Calculated properties

Compound, Symmetry, System, Functional, Remark, Result
reactant complex of the gas-phase reaction Ru(dmbd)(CO)2 + Si(CH3)(OSiH3)3 → Ru(Si(OSiH3)3)(dmbd)(CH3)(CO)2, -, "singlet; second reactant: a molecular model of a methyl; surface modeled: a low-k organosilicate; dmbd: 2,3-dimethylbutadiene", r²SCAN-D4//ωB97X-D3(BJ), not checked against measurements, ΔH(298 K) relative to separated reactants -122.5 kJ mol⁻¹
amorphous 1:4:1 indium-gallium-zinc oxide, -, "Ga atom (bonded to 4 O at 1.81 to 1.92 Å) (the lower in coupling of 2 such), defect-free, melt-quenched sample 3", r2SCAN meta-GGA, such values missed their lab check; a learned potential made the glass, C_Q(⁷¹Ga) -19.6 MHz; asymmetry ηQ of the quadrupole coupling tensor 0.69
Ir, Fm-3m, "randomly placed Br atoms on Ir sites, 2.9 per 100 lattice sites", DFT (PBEsol), -, "root-mean-square displacement of atoms from their ideal lattice positions 0.06 Å; ε₁,max over all cells, relative to the perfect crystal at equal volume, ±2 points 0.1 %"
amorphous InGaZnO4 with 6.9 OH per nm², -, "reaction O-H* + ZnMe2 → O-ZnMe* + CH4 (first ligand exchange), 1.16 nm² cell", r²SCAN+rVV10, one patch of a glass that a learned potential made, zero-point correction to the barrier height measured from the adsorbed reactants -0.11 eV; zero-point energy correction to the transition-state energy relative to the separated reactants -0.07 eV; ΔZPE_ads (pre-reaction state) 0.04 eV; zero-point energy correction to the reaction energy (separated reactants to separated products) 0.00 eV
oxidation of the Si-Si bond in the silicon cluster model SiH2F-SiH3 by aqueous H2O2/HCl, -, "concerted oxidation pathway, 3 extra explicit waters, 1 mol L⁻¹ pre-associated etchant", r²SCAN-D4/SMD//B3LYP-D4, this method missed its lab check; the change with temperature is unreliable, "log₁₀(k_TST/s⁻¹) per bond (80 °C, [preassociated etchant] = 1 M) 3.2"
rhombohedral BaTiO3, -, "Pb(Ti), μi = μi(pure element) for every species", rev-vdW-DF2 with HSE06 band edges, not checked against measurements, defect formation energy at mid-gap 7.66 eV; favoured charge state with the Fermi energy at the middle of the band gap 0.00 e
SiH2SiH2* splitting into 2 SiH2* on Si-terminated Mo3Si(110) precovered with 5.9 O per nm², -, A = 1.35 nm², RPBE//rev-vdW-DF2, "the layer rearranges into a higher form than its reference, and a lower one may exist; the saddle has no imaginary mode on a rigid slab", "Ea of the reverse step, with the products adsorbed apart as the reference 0.54 eV"
amorphous-phase Ga2O3, -, "O atom (bonded to 3 Ga; 2.84 Å from the defect) at interstitial H (charge -1; as H on metal; nearest metals Ga at 1.6 Å, Ga at 1.8 Å, Ga at 3.3 Å, Ga at 3.3 Å and Ga at 3.4 Å)", r2SCAN meta-GGA, such values missed their lab check; a learned potential made the glass; usually not the lowest form at this charge, NQCC C_Q for ¹⁷O 5.23 MHz; asymmetry ηQ of the quadrupole coupling tensor 0.27
HfN, Fm-3m, "free-standing 1.8 nm thick (100) film, 8 atomic layers", r2SCAN meta-GGA, -, geometry-optimised interlayer separation (layers 1 and 2 from the top) 2.237 Å; geometry-optimised interlayer separation (layers 2 and 3 from the top) 2.258 Å; geometry-optimised interlayer separation (layers 3 and 4 from the top) 2.249 Å
MgO, -, "vanadium-on-Mg substitution, spin magnetic moments of 0 and 1 μB in charge states +3 and +2, respectively", HSE06 hybrid DFT, "the carrier changes its orbital on the way; such barriers missed their lab check, and real ones can be far lower", "Eb,p (classical, CC diagram, q = +2 before capture) 0.10 eV; Eb (Marcus), hole capture, q = +2 0.10 eV"
decomposition of chemisorbed or physisorbed CH2C(CH)CH2 to surface-bound CH2C(CH)CH and H on Al/Ru-terminated RuAl(110), -, -, harmonic transition-state theory on optB88-vdW//rev-vdW-DF2, the same calculation in rev-vdW-DF2 missed its lab check on barriers, log10 of the forward rate coefficient in s⁻¹ at 200 °C 7.1; log10 of the forward rate coefficient in s⁻¹ at 300 °C 8.1; log10 of the forward rate coefficient in s⁻¹ at 400 °C 8.9; log10 of the backward rate constant in site⁻¹ s⁻¹ at 300 °C and unit coverages 8.3
amorphous 2:1:3 indium-gallium-zinc oxide, -, "Zn atom (bonded to 4 O; 3.43 Å from the defect) at an O vacancy (charge +2; the missing O was bonded to 1 In, 1 Ga and 2 Zn; nearest metals Zn at 2.2 Å, Ga at 2.3 Å, Zn at 2.4 Å, In at 2.6 Å and Zn at 3.4 Å)", r2SCAN meta-GGA, "not checked against measurements; a learned potential made the glass; without the cell's charged background, about 0.2 eV higher per unit of positive charge; with the core hole its sign may differ", Zn 1s XPS binding energy shift (initial-state approximation) referenced to the mean of all Zn sites in the defect-free film -0.18 eV; change in the atom's initial-state Zn 1s binding energy on introducing the defect 0.08 eV
GaAs(110) + 17.7 Cl/nm² (adsorbed on the bare surface), -, "reaction 1/2 Cl2(g) → Cl(surface), cell area 1.35 nm²", HSE06//r²SCAN+rVV10, "r2SCAN+rVV10 missed its lab check on metals; a rebuilt layer, which a real surface needn't reach", mean reaction energy between 13.3 nm⁻² and this coverage -0.80 eV
the reaction AlH3(N(CH3)3)* → AlH3* + N(CH3)3* on Al-terminated γ-TiAl(110) precovered with 3.7 CH3CH(CH3)O per nm², -, 1.37 nm² cell, rev-vdW-DF2, "this method missed its lab check on clean surfaces' barriers; the layer rearranges into a higher form than its reference, and a lower one may exist; it may split as it lands; the search may have missed a lower arrangement of the layer; the barrier may be far too high, as the top wasn't joined to the reactant; no saddle, as the path falls straight to the products", energy barrier of the proposed pathway from the adsorbed reactant 0.80 eV
"Si–Cl bond-breaking reaction of Si(SiH3)3–Cl, a cluster model for Si following halogen-based etching, with OH⁻(aq)", -, "extra explicit H2O: 2, etchant: 1 mol/L, pathway: direct, no adduct", PBE0-D3(BJ)/SMD//B3LYP-D4, "this method missed its lab check; the change with temperature is unreliable; rough, as its top isn't a saddle", "log₁₀(k_TST/s⁻¹) per bond (80 °C, [etchant] = 1 M) 5.9"
amorphous In-Ga mixed oxide with a molar In-to-Ga ratio of 1:1, -, "H atom (of a hydroxyl; nearest O at 0.976 and 2.20 Å; its O has In at 2.16 Å (which has 5 O), In at 2.36 Å (6 O)) at interstitial H (charge +1; as a hydroxyl; nearest metals In at 2.6 Å, In at 2.6 Å, In at 3.0 Å, In at 3.4 Å and In at 3.4 Å)", HSE06 on r²SCAN geometries, "such values missed their lab check, which had only other elements; a learned potential made the glass", ²H quadrupole coupling constant C_Q 0.272 MHz; asymmetry ηQ of the quadrupole coupling tensor 0.06
Co(CO)3(NO) on Si-terminated CoSi2(111) with 5.4 I atoms per nm² preadsorbed, -, A = 1.12 nm², RPBE//rev-vdW-DF2, the same calculation in rev-vdW-DF2 missed its lab check on clean surfaces, energy of adsorption (negative = exothermic) 0.42 eV; adsorption energy difference from the bare surface (positive if weaker) 0.21 eV
"Al single atom + V_S(top) + V_S(bottom), nearest pair, in free-standing 1T-SnS2 monolayer", -, -, rev-vdW-DF2 on r²SCAN+rVV10 geometries, not checked against measurements; a lower state that displaces an atom of the sheet isn't counted, penetration barrier through the sheet from the most stable site 1.49 eV
amorphous Ga-Zn mixed oxide with a molar Ga-to-Zn ratio of 1:5, -, "O atom (bonded to 4 Zn; 2.94 Å from the defect) at interstitial H (charge -1; as H on metal; nearest metals Zn at 1.6 Å, Zn at 1.7 Å, Zn at 2.4 Å, Zn at 2.4 Å and Zn at 3.0 Å)", r2SCAN meta-GGA, such values missed their lab check; a learned potential made the glass; usually not the lowest form at this charge, NQCC C_Q for ¹⁷O -3.26 MHz; asymmetry ηQ of the quadrupole coupling tensor 0.81
Si2H6 adsorbed on the I-precovered Si-terminated C54-TiSi2(111) surface (5.9 I/nm²), -, A = 1.36 nm², rev-vdW-DF2, this method missed its lab check on clean surfaces; an adsorbed state may be short-lived; the layer has a lower arrangement that the search missed; it binds differently on the clean surface, adsorption energy difference from the bare surface (positive if weaker) 0.19 eV
reaction Si2Cl6* → 2 SiCl3* on Si-terminated PtSi(011) (axes b < a < c) precovered with 5.7 Cl per nm², -, A = 1.58 nm², harmonic transition-state theory on rev-vdW-DF2, "this method missed its lab check on clean surfaces' barriers; the layer rearranges into a higher form than its reference, and a lower one may exist; a lower path, on which other bonds change too, may exist; may be too fast, as any rise to the separated fragments isn't counted", decadic logarithm of the reactive sticking coefficient at 300 °C in the absence of blocking by the layer -35.1
amorphous 1:1:4 indium-gallium-zinc oxide, -, "O atom (bonded to 1 In and 3 Zn; 3.31 Å from the defect) at an O vacancy (charge +2; the missing O was bonded to 1 In and 3 Zn; nearest metals Zn at 1.8 Å, Zn at 2.0 Å, Zn at 2.2 Å, In at 2.4 Å and Ga at 3.5 Å)", HSE06 on r²SCAN geometries, "such values missed their lab check; a learned potential made the glass; the sign means little, as η is near 1", NQCC C_Q for ¹⁷O -1.87 MHz
monoclinic HfO2, P21/c, "La on Hf's site next to W on Hf's site, charge 0, spin 1/2, about C1 symmetry, nucleus: O with 1 W at 2.08 Å and 3 Hf at 2.18 to 2.29 Å, 2.08 Å from the atom with the most spin", HSE06 hybrid DFT, -, principal component of A(¹⁷O) with the smallest absolute value 3.87 MHz; ¹⁷O principal hyperfine coupling constant (middle by magnitude) 5.65 MHz; ¹⁷O A-tensor eigenvalue of largest magnitude -8.24 MHz; core-polarization contribution to the ¹⁷O isotropic hyperfine coupling constant 1.69 MHz
hexagonal La2O3, -, "(Si(La) + Y(La)) complex, spin-1/2 center with charge 0, near-Cs symmetry", HSE06 hybrid DFT, this charge is never the stable one, spin population summed over all La atoms 0.42 electrons; spin population summed over all O atoms 0.45 electrons; spin population summed over all Si atoms 0.00 electrons; spin population summed over all Y atoms 0.13 electrons